PtSrH₄ (Immm)
functional: r²SCAN+D3(BJ)
atomic volume: 12.0 Å^3/atom